Crystal & Theory & Smallest cross-interface atomic separation [Å] & Interfacial dipole [eV] \\
\hline
Im-3m W(100)/Pca2$_{1}$ ZrO$_{2}$(100) & r²SCAN+rVV10 & 1.97 & -0.338 \\